First-principles data

We ran HSE06 ΔSCF on an Al atom (bonded to 4 O at 1.75 to 1.87 Å; 2.4 Å from the defect's centre; 0.1 Å into the amorphous Al2O3 from the interface) at an O vacancy with added H (charge +3; 1.6 Å into the amorphous Al2O3 from the interface) in a stack of a-Al2O3 on (-201)-oriented β-Ga2O3 (remark: atoms' shifts narrowly missed their lab check; one small model of the interface; the glass has partly ordered; includes a wider rearrangement of the stack; atoms move off their sites; the passivant doesn't stay bonded at the defect; the frozen core made Al's shifts 12% off in test molecules) and found that its Al 2p core-electron binding energy shift (ΔCEBE), zeroed at the interior average of the amorphous Al2O3 film without the defect is 0.90 eV.
We ran HSE06 ΔSCF on r2SCAN geometries on a defect pair of Al on the Zr site and Y on the Hf site (AlZr–YHf) in Hf1 O4 Zr1 (space group Pc, monoclinic) (polar orthorhombic phase, Hf and Zr in alternate (001) planes, charge 0, atom: Al with 6 O at 1.84 to 2.08 Å, part of the defect) (remark: such values missed their lab check, which had only other elements) and found that its ΔEB(Al 2p) relative to Al_Hf (q = -1) is 0.16 eV.
When an Al atom (bonded to 5 O at 1.79 to 1.90 Å; 2.3 Å from the defect's centre; 0.8 Å into the amorphous Al2O3 from the interface) at an O vacancy (charge -1; spin moment 1 μB; at the interface) in a stack of orthorhombic Hf0.5Zr0.5O2(100) on amorphous Al2O3 is calculated with PBEsol ΔSCF on HSE06 geometries (remark: atoms' shifts narrowly missed their lab check; one small model of the interface; the alloy is an ordered stand-in; the mean of any spin-split line; the frozen core made Al's shifts 12% off in test molecules), the Al 2p core-level shift relative to the same atom in the defect-free structure is -0.24 eV.
When Ca on La's site in rhombohedral LaAlO3 (space group R-3c) (charge -1, atom: Al with 6 O at 1.89 to 1.92 Å, 3.3 Å from the defect) is calculated with PBEsol ΔSCF on r2SCAN geometries (remark: such values missed their lab check, which had only other elements), the EB(Al 2p) − EB(Al 2p, perfect crystal) is -0.12 eV.
We ran r2SCAN ΔSCF on an Al atom (bonded to 1 O at 1.93 Å and 7 Ti at 2.74 to 3.10 Å; 3.1 Å from the defect's centre; in the electrode's outer plane) at a Ti vacancy (in the electrode's outer plane) in a stack of amorphous HfO2 between Ti3AlC(001) electrodes (remark: atoms' shifts narrowly missed their lab check; one small model of the interface; the stack's own moments are left out; the frozen core made Al's shifts 12% off in test molecules) and found that its Al 2p BE shift vs. the mean BE inside the defect-free electrode is 0.31 eV.
When an Al atom (bonded to 3 O at 1.70 to 1.80 Å and 1 In at 2.79 Å; 1.9 Å from the defect's centre; 2.6 Å into the amorphous Al2O3 from the interface) at an O vacancy (charge 0; 0.8 Å into the amorphous Al2O3 from the interface) in a stack of Al2O3-covered, cation-terminated In0.5Ga0.5As(001) is calculated with PBEsol ΔSCF on HSE06 geometries (remark: atoms' shifts narrowly missed their lab check; one small model of the interface; the alloy is an ordered stand-in; atoms move off their sites; the frozen core made Al's shifts 12% off in test molecules), the Al 2p core-electron binding energy shift (ΔCEBE), zeroed at the interior average of the amorphous Al2O3 film without the defect is -0.68 eV, the initial-state Al 2p CLS vs. the mean line of the defect-free a-Al2O3 interior is 0.24 eV and the Al 2p binding energy shift arising from final-state effects, relative to the average line inside the amorphous Al2O3 in the absence of the defect is -0.92 eV.
We ran r2SCAN ΔSCF on a defect pair of Al on the Y site and F on the O site (AlY–FO) in cubic Y2O3 (space group Ia-3, cubic) (charge +1, on the Y site with 6 O at 2.25 to 2.33 Å, atom: Al with 4 O at 1.82 to 1.88 Å, part of the defect) (remark: such values missed their lab check, which had only other elements) and found that its ΔEB(Al 2p) relative to Al_Y (q = 0) is 0.18 eV, its initial-state contribution to the Al 2p core-level shift relative to substitutional Al on the Y site in charge state 0 is 0.16 eV and its final-state relaxation contribution to the Al 2p BE shift (reference: Al on the Y sublattice at charge 0) is 0.02 eV.
When a defect pair of Be on the Al site and a vacant As site (BeAl–VAs) in Al1 As1 (charge 0, atom: Al with 3 As at 2.46 to 2.50 Å, 2.2 Å from the defect) is calculated with r2SCAN ΔSCF (remark: such values missed their lab check, which had only other elements; one k-point can split like atoms by about 0.3 eV), the EB(Al 2p) − EB(Al 2p, perfect crystal) is 0.12 eV, the Al 2p initial-state CLS vs. defect-free bulk is 0.48 eV and the final-state contribution to the Al 2p core-level shift relative to the perfect crystal is -0.36 eV.
When an Al atom (bonded to 5 O at 1.88 to 2.05 Å; 4.1 Å from the defect's centre; 2.1 Å into the amorphous Al2O3 from the interface at the Si face (0001) of 4H-SiC) at interstitial H (charge +1; 4.0 Å into the amorphous Al2O3 from the interface at the Si face (0001) of 4H-SiC) in a stack of Al2O3/4H-SiC(0001) is calculated with PBEsol ΔSCF on HSE06 geometries (remark: atoms' shifts narrowly missed their lab check; one small model of the interface; the frozen core made Al's shifts 12% off in test molecules), the Al 2p core-level shift relative to the same atom in the defect-free structure is 0.42 eV, the Al 2p binding-energy shift excluding final-state screening, vs. the same atom with no defect is 0.43 eV and the final-state component of the Al 2p CLS vs. the same atom in the defect-free cell is -0.01 eV.
When an Al atom (bonded to 4 O at 1.77 to 1.88 Å; 2.6 Å from the defect's centre; 2.5 Å into the amorphous Al2O3 from the electrode's outer plane) at H on O's site (1.0 Å outside the electrode's outer plane) in a stack of amorphous Al2O3 sandwiched between Mo(110) electrodes with 6.2 additional O atoms/nm² is calculated with LAK ΔSCF on r2SCAN geometries (remark: atoms' shifts narrowly missed their lab check; one small model of the interface; the stack has a lower, rebuilt form; the frozen core made Al's shifts 12% off in test molecules), the Al 2p core-level shift relative to the same atom in the defect-free structure is -0.18 eV.
When an Al atom (bonded to 5 O at 1.80 to 1.99 Å; 3.2 Å from the defect's centre; 0.1 Å into the amorphous InGa3Zn2O8 from the interface) at an O vacancy with added S (charge +2; 1.4 Å into the amorphous InGa3Zn2O8 from the interface) in a stack of all-amorphous Al2O3-on-InGa3Zn2O8 stack is calculated with HSE06 ΔSCF (remark: atoms' shifts narrowly missed their lab check; one small model of the interface; includes a wider rearrangement of the stack; an unsure alignment; atoms move off their sites; the frozen core made Al's shifts 12% off in test molecules), the Al 2p core-level shift relative to the same atom in the defect-free structure is 1.12 eV.
We ran PBEsol ΔSCF on r2SCAN geometries on a defect pair of a substitutional Al atom and a substitutional Be atom (AlC–BeC) in cubic diamond (C) (charge -1, atom: Al with 6 C at 1.86 to 2.25 Å and 1 Be at 1.96 Å, part of the defect) (remark: such values missed their lab check, which had only other elements; one k-point can split like atoms by about 0.3 eV) and found that its ΔEB(Al 2p) relative to Al_C (q = -1) is 1.25 eV.
We ran r2SCAN ΔSCF on HSE06 geometries on an Al atom (bonded to 1 H at 1.76 Å and 4 N at 1.94 to 1.99 Å; bonded to the added H; 4.0 Å into the Al0.25Ga0.75N from the interface at the N face (000-1) of Al0.25Ga0.75N) at interstitial H (charge -1; 4.6 Å into the Al0.25Ga0.75N from the interface at the N face (000-1) of Al0.25Ga0.75N) in a stack of Si3N4 on the polar planes of Al0.25Ga0.75N (remark: atoms' shifts narrowly missed their lab check; one small model of the interface; the frozen core made Al's shifts 12% off in test molecules) and found that its Al 2p core-level shift relative to the same atom in the defect-free structure is -0.64 eV.
When an Al atom (bonded to 4 O at 1.74 to 1.84 Å; 2.1 Å from the defect's centre; 5.0 Å into the amorphous Al2O3 from the interface) at an O vacancy (charge 0; 5.2 Å into the amorphous Al2O3 from the interface) in a stack of all-amorphous Al2O3-on-In3GaZn2O8 stack is calculated with PBEsol ΔSCF on HSE06 geometries (remark: atoms' shifts narrowly missed their lab check; one small model of the interface; the frozen core made Al's shifts 12% off in test molecules), the Al 2p core-electron binding energy shift (ΔCEBE), zeroed at the interior average of the amorphous Al2O3 film without the defect is -0.33 eV, the initial-state Al 2p CLS vs. the mean line of the defect-free a-Al2O3 interior is -0.09 eV and the Al 2p binding energy shift arising from final-state effects, relative to the average line inside the amorphous Al2O3 in the absence of the defect is -0.24 eV.
When an Al atom (bonded to 5 O at 1.74 to 2.03 Å; 3.1 Å from the defect's centre; 0.9 Å into the amorphous Al2O3 from the interface) at an O vacancy with added H (charge +1; 0.5 Å into the amorphous HfO2 from the interface) in a stack of all-amorphous HfO2-on-Al2O3 stack is calculated with r2SCAN ΔSCF on HSE06 geometries (remark: atoms' shifts narrowly missed their lab check; one small model of the interface; includes a wider rearrangement of the stack; atoms move off their sites; the frozen core made Al's shifts 12% off in test molecules), the Al 2p core-electron binding energy shift (ΔCEBE), zeroed at the interior average of the amorphous Al2O3 film without the defect is -0.25 eV.
When an Al atom (bonded to 4 O at 1.77 to 1.87 Å and 1 Al at 2.80 Å; 1.9 Å from the defect's centre; 3.8 Å into the amorphous Al2O3 from the interface) at an O vacancy (charge 0; 4.2 Å into the amorphous Al2O3 from the interface) in a stack of amorphous ZrO2 on amorphous Al2O3 is calculated with PBEsol ΔSCF on HSE06 geometries (remark: atoms' shifts narrowly missed their lab check; one small model of the interface; the frozen core made Al's shifts 12% off in test molecules), the Al 2p core-level shift relative to the same atom in the defect-free structure is -0.16 eV, the Al 2p binding-energy shift excluding final-state screening, vs. the same atom with no defect is 0.19 eV and the final-state component of the Al 2p CLS vs. the same atom in the defect-free cell is -0.35 eV.
When an Al atom (bonded to 4 O at 1.74 to 1.85 Å; 3.2 Å from the defect's centre; 1.0 Å into the amorphous Al2O3 from the interface) at an O vacancy with added H (charge +3; 0.4 Å into the amorphous InGaZnO4 from the interface) in a stack of all-amorphous Al2O3-on-InGaZnO4 stack is calculated with HSE06 ΔSCF (remark: atoms' shifts narrowly missed their lab check; one small model of the interface; includes a wider rearrangement of the stack; an unsure alignment; atoms move off their sites; the passivant doesn't stay bonded at the defect; the frozen core made Al's shifts 12% off in test molecules), the Al 2p core-electron binding energy shift (ΔCEBE), zeroed at the interior average of the amorphous Al2O3 film without the defect is 1.50 eV.
When an Al atom (bonded to 5 O at 1.82 to 1.92 Å; 1.9 Å from the defect's centre; 4.9 Å into the amorphous Al2O3 from the interface) at an O vacancy (charge +2; 4.3 Å into the amorphous Al2O3 from the interface) in a stack of (001)Si/Al2O3 structure is calculated with r2SCAN ΔSCF on HSE06 geometries (remark: atoms' shifts narrowly missed their lab check; one small model of the interface; includes a wider rearrangement of the stack; an unsure alignment; the frozen core made Al's shifts 12% off in test molecules), the Al 2p core-electron binding energy shift (ΔCEBE), zeroed at the interior average of the amorphous Al2O3 film without the defect is 0.35 eV.
When an Al atom (bonded to 3 O at 1.68 to 1.92 Å and 1 F at 1.77 Å; bonded to the added F; 2.5 Å into the amorphous Al2O3 from the interface) at an O dangling bond (backed by two Al) with F in place of the O (charge 0; 2.0 Å into the amorphous Al2O3 from the interface) in a stack of amorphous Al2O3 on monolayer MoS2 is calculated with r2SCAN ΔSCF on HSE06+D3(BJ) geometries (remark: atoms' shifts narrowly missed their lab check; one small model of the interface; the frozen core made Al's shifts 12% off in test molecules), the Al 2p core-level shift relative to the same atom in the defect-free structure is 0.30 eV.
When a defect pair of La on the Al site and a vacant Al site (LaAl–VAl) in α-Al2O3 (space group R-3c, rhombohedral) (charge -3, atom: Al with 6 O at 1.84 to 1.98 Å, 2.4 Å from the defect) is calculated with r2SCAN ΔSCF (remark: such values missed their lab check, which had only other elements), the EB(Al 2p) − EB(Al 2p, perfect crystal) is -1.55 eV, the Al 2p initial-state CLS vs. defect-free bulk is -1.58 eV and the final-state contribution to the Al 2p core-level shift relative to the perfect crystal is 0.03 eV.
We ran r2SCAN ΔSCF on HSE06 geometries on an Al atom (bonded to 5 O at 1.82 to 1.92 Å; 4.6 Å from the defect's centre; 2.2 Å into the amorphous Al2O3 from the interface) at an O vacancy with added H (charge +3; 2.6 Å into the amorphous Al2O3 from the interface) in a stack of all-amorphous Al2O3-on-InGaZn4O7 stack (remark: atoms' shifts narrowly missed their lab check; one small model of the interface; includes a wider rearrangement of the stack; atoms move off their sites; the passivant doesn't stay bonded at the defect; the frozen core made Al's shifts 12% off in test molecules) and found that its Al 2p core-level shift relative to the same atom in the defect-free structure is 0.96 eV.
We ran PBEsol ΔSCF on HSE06 geometries on an Al atom (bonded to 4 N at 1.79 to 1.90 Å; 1.8 Å from the defect's centre; 1.5 Å into the Al0.25Ga0.75N from the interface at the N face (000-1) of Al0.25Ga0.75N) at an N dangling bond (backed by two Ga and one Al) (charge -1; 1.0 Å into the Al0.25Ga0.75N from the interface at the N face (000-1) of Al0.25Ga0.75N) in a stack of SiO2 on the polar faces of Al0.25Ga0.75N (remark: atoms' shifts narrowly missed their lab check; one small model of the interface; the frozen core made Al's shifts 12% off in test molecules) and found that its Al 2p core-level shift relative to the same atom in the defect-free structure is -1.10 eV, its Al 2p binding-energy shift excluding final-state screening, vs. the same atom with no defect is -1.06 eV and its final-state component of the Al 2p CLS vs. the same atom in the defect-free cell is -0.04 eV.
We ran r2SCAN ΔSCF on Al on Hf's site next to interstitial Cu in monoclinic HfO2 (space group P21/c) (charge -2, atom: Al with 5 O at 1.86 to 1.99 Å and 1 Cu at 2.56 Å, part of the defect) (remark: such values missed their lab check, which had only other elements) and found that its ΔEB(Al 2p) relative to Al_Hf (q = -1) is -0.21 eV, its initial-state contribution to the Al 2p core-level shift relative to substitutional Al on the Hf site in charge state -1 is -0.14 eV and its final-state relaxation contribution to the Al 2p BE shift (reference: Al on the Hf sublattice at charge -1) is -0.07 eV.
We ran PBEsol ΔSCF on HSE06 geometries on an Al atom (bonded to 4 O at 1.76 to 1.81 Å; 2.3 Å from the defect's centre; 4.7 Å into the amorphous Al2O3 from the interface at the Ga face (0001) of GaN) at interstitial H (charge +1; 2.6 Å into the amorphous Al2O3 from the interface at the Ga face (0001) of GaN) in a stack of GaN(0001)–Al2O3 interface structure (remark: atoms' shifts narrowly missed their lab check; one small model of the interface; the glass has partly ordered; the frozen core made Al's shifts 12% off in test molecules) and found that its Al 2p core-level shift relative to the same atom in the defect-free structure is 0.87 eV, its Al 2p binding-energy shift excluding final-state screening, vs. the same atom with no defect is 0.87 eV and its final-state component of the Al 2p CLS vs. the same atom in the defect-free cell is 0.00 eV.